[r²SCAN on r²SCAN+rVV10 geometries] free-standing (001) slab of antipolar orthorhombic (Pbca) Hf0.5Zr0.5O2 with 6 cation layers, indexed on a 10.0 × 5.2 × 5.1 Å cell, Hf and Zr in alternate planes, bare, doped with 1 La for Hf and 1 interstitial H per 53 Å² cell, dopants in the outermost cation layer (remark: not checked against measurements; includes a lasting rearrangement of the host): doping reaction energy (reactants: H2O and hexagonal La2O3, by-product: monoclinic HfO2) = -2.424 eV per La, vacuum-level offset of the doped film minus that of the undoped film (dopant-side face relative to the opposite face) = -0.47 eV
[LDA on r²SCAN+rVV10 geometries] m-ZrO2 (111) slab in vacuum (P21/c, 6 cation layers), bare, doped with 2 La for Zr and 1 O vacancy per 49 Å² cell, dopants in the outermost cation layer (remark: not checked against measurements): La dopant formation energy with hexagonal La2O3 as source and monoclinic ZrO2 as sink = -0.730 eV per La, vacuum-level offset of the doped film minus that of the undoped film (dopant-side face relative to the opposite face) = -0.53 eV